r2SCAN ΔSCF run on amorphous Ga-Zn mixed oxide with a molar Ga-to-Zn ratio of 1:5, O atom (neighbours Ga at 1.84 Å (which has 4 O), Zn at 1.91 Å (3 O), Zn at 1.99 Å (4 O); 3.03 Å from the defect) at an O vacancy (charge +2; the missing O was bonded to 1 Ga and 3 Zn; nearest metals Zn at 2.3 Å, Zn at 2.4 Å, Zn at 2.5 Å, Ga at 3.1 Å and Zn at 3.4 Å) (remark: not checked against measurements; a learned potential made the glass; includes a lasting rearrangement of the glass; without the cell's charged background, about 0.2 eV higher per unit of positive charge) finished: O 1s BE shift vs. mean O BE of the defect-free film = 0.48 eV
r2SCAN+rVV10 run on NH₂ adsorption on TiN(111) carrying a complete F overlayer in the positions of the next N plane, not dissociated, surface concentration 1.08E14 cm-2 (remark: an idealized termination; a bond of the surface opens) finished: q_ads (Bader, net) = -0.62 e, work function change upon adsorption = -0.01 eV, magnitude of the net Hirshfeld spin moment on the adsorbate = 0.00 Bohr magnetons
r2SCAN meta-GGA run on Zn₂SnO₄ (P₄₁₂₂) with 25% Mo substitution for Sn (3.1×10²¹ cm⁻³), periodically repeated neutral dopants, lattice constants fixed at the undoped r2SCAN values, no SOC (remark: not checked against measurements; one dopant per cell can't show mixed charge states) finished: number of delocalized host-band carriers per dopant atom = 0.00
PBEsol on HSE06 geometries run on hafnium zirconate (space group Pc), (Mg(Hf) + Si(Hf)) complex, polar orthorhombic phase, Hf and Zr in alternate (001) planes, charge -1, spin 1/2, about C1 symmetry, nucleus: Si with 4 O at 1.60 to 1.69 Å and 1 Zr at 2.94 Å, part of the defect, 3.24 Å from the atom with the most spin (remark: this charge is never the stable one; the isotropic part lacks core polarization) finished: ²⁹Si isotropic hyperfine coupling constant = 2.69 MHz, anisotropic HF interaction constant b for ²⁹Si (defined by A∥ = a + 2b) = -0.36 MHz
r2SCAN meta-GGA run on amorphous 5:1:6 indium-gallium-zinc oxide, In atom (bonded to 6 O; 3.57 Å from the defect) at an O vacancy holding one H (charge +1; as H on metal; the missing O was bonded to 3 In and 1 Zn; nearest metals Zn at 2.0 Å, In at 2.3 Å, In at 2.4 Å, In at 2.8 Å and In at 2.8 Å) (remark: such values missed their lab check, which had only other elements; a learned potential made the glass) finished: ¹¹⁵In nuclear quadrupole coupling constant (C_Q) = 218 MHz, asymmetry parameter of the nuclear quadrupole interaction = 0.14
r2SCAN+rVV10 run on isolated Nb adatom at the A-type step (square microfacet) of Al(111) (remark: the adatom is metastable, as it's lower once it enters or rearranges the surface; functionals disagree on its spin) finished: total-energy difference, adatom at the base of the step minus adatom on the terrace = -1.494 eV
optB86b-vdW on r2SCAN geometries run on OsAl (space group Pm3̄m), Re solute, chemical potentials bounded by the elemental phases or spontaneous vacancy formation, competing compounds not considered (remark: the same calculation in r2SCAN missed its lab check; this route is in doubt) finished: equilibrium activation energy for diffusion by the Os vacancy mechanism, relative to its most stable site (Os-rich limit) = 4.52 eV, Q (V_Os mechanism, equilibrium, Al-rich, from the most stable site) = 3.34 eV
DD-r2SCAN run on β-trisilicon tetranitride (space group P6₃/m), (B(Si) + O(N)) complex, N site surrounded by 3 Si atoms averaging 1.74 Å away, m_tot(q = -1) = 1 μB, m_tot(q = -2) = 0 μB, q = -1 not in its ground-state configuration (remark: one charge is never the lowest (negative U); the pair isn't bound at some charges) finished: ΔQ (-1/-2) = 2.05 amu^½ Å, largest atom displacement on changing charge state, -1/-2 = 0.21 Å
G0W0@ωB97X-D3(BJ)//ωB97X-D3(BJ) run on gaseous Cr(C2Me2)(CO)4, name: (2-butyne)tetracarbonylchromium (remark: not checked against measurements) finished: electron binding energy of occupied level 7, numbered downward from the highest with degenerate levels taken together = 13.8 eV, electron binding energy of occupied level 8, numbered downward from the highest with degenerate levels taken together = 14.2 eV, electron binding energy of occupied level 9, numbered downward from the highest with degenerate levels taken together = 14.7 eV, electron binding energy of occupied level 10, numbered downward from the highest with degenerate levels taken together = 14.8 eV, electron binding energy of occupied level 11, numbered downward from the highest with degenerate levels taken together = 15.0 eV, electron binding energy of occupied level 12, numbered downward from the highest with degenerate levels taken together = 15.1 eV
PBE0-D3(BJ) on r2SCAN+rVV10 geometries run on Nb₂O₅ (amorphous), one triplet O2 molecule (remark: not checked against measurements; a learned potential made the glass; the search can miss sites where the gas takes an electron or reacts; in some cells what the saddle joins is unconfirmed, or the top is approximate, as no saddle converged, or a lower path may be missing, or counted from a lower form of the glass) finished: median diffusion activation energy ED (5 cells, maximum along the most favourable pathway through the glass, measured from the most stable site) = 1.82 eV
HSE06 hybrid DFT run on wurtzite aluminium nitride, (C(N) + Hf(Al)) complex, charge -1, spin 1/2, about Cs symmetry, nucleus: Al with 4 N at 1.90 to 1.94 Å, 2.95 Å from the atom with the most spin, mean of 2 alike finished: ²⁷Al quadrupolar coupling constant = -1.78 MHz, nuclear quadrupole coupling asymmetry η = 0.17, Voronoi spin population of the atom = 0.150 electrons, net s-electron spin within the atom's projector augmented-wave sphere = 0.002 electrons, integrated p spin density inside the atomic PAW sphere = 0.019 electrons, d-orbital spin population in the atom's PAW sphere = 0.017 electrons
r2SCAN+rVV10 run on lone Ag adatom on biaxially stretched single-layer WSe₂ (1.5% tensile strain) (remark: this method missed its lab check on barriers) finished: lowest hopping diffusion barrier = 0.066 eV
HSE06 hybrid DFT run on gallium vacancy near the interface of an Al₂O₃ layer on the Ga-terminated GaAs(001) surface, 9.0 Å into the GaAs from interface 2, the lower cation-terminated (001) face of GaAs against Al2O3, at a site bonded to 4 As (remark: one site in one model; a metastable level; the defect moves or rebonds away from this site; not converged with the cell's size; this method missed its lab check) finished: +1/0 CTL relative to the GaAs VBM = 0.91 eV, E_CBM(GaAs) − ε(+1/0) = 0.34 eV, (+1/0) charge transition level above the a-Al₂O₃ VBM = 3.71 eV, (+1/0) charge transition level below the CBM of amorphous Al₂O₃ = 1.73 eV, +1/-1 CTL relative to the GaAs VBM = 0.50 eV, 0/-1 CTL relative to the GaAs VBM = 0.10 eV
HSE06 hybrid DFT run on diamond cubic elemental silicon, (Au(Si) + Se(Si)) complex, charge 0, spin 1/2, about Cs symmetry, nucleus: Au with 3 Si at 2.35 to 2.37 Å and 1 Se at 2.76 Å, part of the defect and with the most spin (remark: transition-metal guests' couplings missed their lab check; sensitive to the k-mesh; the orbital term is left out, and may be large) finished: ¹⁹⁷Au isotropic hyperfine coupling constant = -45.6 MHz, ¹⁹⁷Au anisotropic hyperfine coupling b (A∥ = a + 2b) = 20.8 MHz
r2SCAN meta-GGA run on Sb on Si's site near the interface of Si4O5N2 on Si(001), 1.2 Å into the amorphous Si4O5N2 from interface 2, at a site bonded to 1 N + 3 O (remark: one site in one model; not converged with the cell's size; the same calculation in HSE06 missed its lab check) finished: U_eff (q = 0) = 0.22 eV
PBEsol on r2SCAN+rVV10 geometries run on perovskite BaZrO3 with 1 Al for Zr and 1 Nb for Zr in 8 formula units, lowest arrangement found, stress-free, space group Pm-3m, pseudocubic axes a ≤ b ≤ c (remark: not checked against measurements) finished: mean Born effective charge Z*aa of Al = 3.70 e, site-averaged b-axis Born effective charge of aluminum = 3.70 e, mean aluminum Born dynamical charge along c = 3.70 e, mean Born effective charge Z*aa of Nb = 7.61 e, site-averaged b-axis Born effective charge of niobium = 7.61 e, mean niobium Born dynamical charge along c = 7.61 e
r2SCAN ΔSCF on r2SCAN+rVV10 geometries run on TMS-silylated amorphous SiO₂ with 2.1 O-SiMe3 and 2.1 OH per nm², C atom (in C11H20O2; bonded to H and 2 C) of reacted 2,2,6,6-tetramethyl-3,5-heptanedione (enol) (turned into C12H23O2 (with CH3 from the slab, on Si)), adsorbate coverage of 0.69 per nm² (remark: its lab check passed, but had no case like this; one small patch, and a learned potential made the glass; the surface is metastable, as it has a lower form; other products may be lower) finished: C 1s core ionization energy (relative to the vacuum level of the surface with no adsorbate, calibrated using one experimental peak) = 288.40 eV
HSE06 hybrid DFT run on an O vacancy with added NH near the interface of amorphous SiO2 on amorphous InGaZnO4 (model 2), 1.3 Å into the amorphous InGaZnO4 from interface 2 (remark: one site in one model; the passivant doesn't stay bonded at the defect) finished: net spin moment of the cell at charge +6 = 0.00 Bohr magnetons
rev-vdW-DF2 run on the reaction Ni(dmap)2* → Ni(dmap)* + dmap* on Ni/Si-terminated NiSi(111) precovered with 5.2 Cl per nm², 1.54 nm² cell, dmap: 1-dimethylamino-2-propoxide (remark: this method missed its lab check on clean surfaces' barriers; the layer rearranges into a higher form than its reference, and a lower one may exist; the search may have missed a lower arrangement of the layer; a lower path may have been missed) finished: activation energy from the adsorbed reactant = 0.37 eV, apparent activation barrier, referenced to the gas-phase reactant = -2.33 eV
HSE06 on r2SCAN+rVV10 geometries run on (Zn, Hf) co-doped layered hexagonal AlN with 16.7% Zn and 16.7% Hf on the cation sites, layers held flat, in-plane cell vectors of the wurtzite phase's (0001) plane scaled by +1% biaxial strain, one special quasi-random Al₃₂Zn₈Hf₈N₄₈ cell (remark: not checked against measurements) finished: highest occupied eigenvalue with the wurtzite film's set to zero (anion alignment) = 0.70 eV, conduction-band minimum (CBM) position vs. that of the WZ film, with energies lined up at the anions = -0.53 eV
r2SCAN+rVV10 run on Hf₂Si₂O₅N₂ (amorphous), reaction Si-N + HBr → Si-Br + H-N of one molecule with one Si-N bond, at one 1.78 Å bond picked for a low transition state, with the attacked Si bonded to 2 O and 2 N, and the leaving N to 1 Si and 3 Hf at angles of 98°, 112° and 136° to the bond, at the transition state (remark: a learned potential made the glass; other bonds change too; the highest of 2 saddles; a higher saddle may lie on the way) finished: Bader effective charge of the Si being attacked = 3.05 e, atoms-in-molecules (AIM) net charge of the leaving nitrogen = -1.84 e, Bader effective charge of the Br atom originating from the molecule = -0.62 e, AIM charge on the hydrogen atom being transferred = 0.45 e
PBE0-D3(BJ)/SMD//B3LYP-D4 run on reaction of F⁻ with the Si(SiH₃)₃–Br cluster model of halogen-etched Si that breaks the Si–Br bond in water, with 3 extra explicit water molecules and 1 M etchant, via an associative route (remark: this method missed its lab check; rough, as its top isn't a saddle) finished: Gibbs energy of activation at 25 °C taken as the largest increase from the reactants or any preceding minimum = 39.7 kJ mol⁻¹, per-bond log10 TST rate (rate in s⁻¹) for 1 M etchant at T = 25 °C = 5.8
r2SCAN meta-GGA run on 4H-carborundum, vanadium atom occupying a Si lattice site neighboring the F interstitial, 4H, q = +2, Si site (4 × C at 1.88–1.89 Å) finished: q_Bader(C) for one atom 3.6 Å from the defect center = -2.71 e, q_Bader(Si) for one atom 5.0 Å from the defect center = 2.71 e
r2SCAN+rVV10//rev-vdW-DF2 run on decomposition of surface-bound CH₂C(O)O to surface-bound CHC(O)O and hydrogen adatom on Pt(111) (remark: not checked against measurements) finished: reaction energy with each species adsorbed separately = 0.01 eV
rev-vdW-DF2 run on adsorbate-free W(110), band of the symmetric C-H stretch of CH3 bonded to C (one mode per cell) at the reacting site after the step EtSH → SEt* + H* (EtSH dissociates at a bond to H), 1.1 nm² supercell (remark: not checked against measurements; the product may have lower forms) finished: integrated IR absorption intensity per cell, polarised along the surface normal = 4.3 km/mol
optB88-vdW//rev-vdW-DF2 run on the reaction NiCp(NO)* → Ni(Cp)* + NO* on Si-terminated NiSi2(111) precovered with 7.8 Cl per nm², 1.15 nm² cell (remark: the same calculation in rev-vdW-DF2 missed its lab check on clean surfaces' barriers; an adsorbed state may be short-lived; the surface itself rearranges; the layer rearranges into a higher form than its reference, and a lower one may exist; only an estimate, as no saddle converged) finished: activation energy from the adsorbed reactant = 0.84 eV
rev-vdW-DF2 run on the sublimation 2 ZnBr2(s) → Zn2Br4(g), framework structure, space group I41/acd, 16 formula units per primitive cell (remark: this method missed its lab check on differences between like compounds; this functional's sublimation energies depend on the pseudopotentials) finished: vibrationless sublimation energy Δ_subE at 0 K = 185.4 kJ mol⁻¹, Δ_subH at 298 K = 180.5 kJ mol⁻¹
HSE06 on r2SCAN geometries run on amorphous In-Ga mixed oxide with a molar In-to-Ga ratio of 2:1, O atom (bonded to 3 In; 2.80 Å from the defect) at an O vacancy holding one H (charge +1; as H on metal; the missing O was bonded to 2 In and 1 Ga; nearest metals In at 1.9 Å, Ga at 2.0 Å, In at 2.5 Å, In at 3.4 Å and In at 3.4 Å) (remark: such values missed their lab check; a learned potential made the glass) finished: nuclear quadrupole coupling constant C_Q of ¹⁷O = 5.32 MHz
HISS run on monoclinic hafnium(IV) oxide, (C(O) + Si(Hf)) complex, O site with Hf coordination number 4 and average bond distance 2.20 Å, supercell moment 0 μB for charge 0, 1 μB for charge -1 (remark: it has rearranged away from the named sites; one charge is never the lowest (negative U); a lower electronic state was found; one vibration describes it poorly; other motions may carry the capture; the host also self-traps holes; from an extrapolated curve; such barriers missed their lab check, and real ones can be far lower) finished: Marcus barrier for hole capture in charge state -1 = 0.14 eV
harmonic transition-state theory on optB88-vdW//rev-vdW-DF2 run on elementary step *H₂ → 2 *H on Rh(211) in the presence of 2.2 adsorbed EtCp per nm², 1.78 nm² surface supercell (remark: the same calculation in rev-vdW-DF2 missed its lab check on clean surfaces' barriers; it may split as it lands; the layer rearranges into a higher form than its reference, and a lower one may exist; the search may have missed a lower arrangement of the layer) finished: log10 of the rate constant of the forward reaction in s⁻¹ at 200 °C = 10.9, log10 of the rate constant of the forward reaction in s⁻¹ at 300 °C = 11.0, log10 of the rate constant of the forward reaction in s⁻¹ at 400 °C = 11.0
PBEsol on rescaled r2SCAN geometries run on zirconium disilicide (space group Cmcm), freestanding (010) thin film (t = 1.73 nm), 11-atomic-layer slab, both surfaces Si-terminated, unrelaxed spacing of 2.14 Å to the subsurface Zr layer, T = 300 K, transport along [001] (remark: not checked against measurements) finished: ballistic electrical conductance per unit width with a rigid -0.2 eV shift of the Fermi level = 13.3 G₀/nm, ballistic electrical conductance per unit width with a rigid -0.1 eV shift of the Fermi level = 13.4 G₀/nm, ballistic electrical conductance per unit width with a rigid +0.1 eV shift of the Fermi level = 10.8 G₀/nm, ballistic electrical conductance per unit width with a rigid +0.2 eV shift of the Fermi level = 10.1 G₀/nm
B2GP-PLYP-D3(BJ)//ωB97X-D3(BJ) run on gas-phase dissociative electron attachment e⁻ + MoO2(NH2)(iPr-amd) → MoO(NH2)(iPr-amd) + O⁻, iPr-amd: N,N'-diisopropylacetamidinato (remark: not checked against measurements) finished: 0 K thermochemical limit for the reaction = 4.70 eV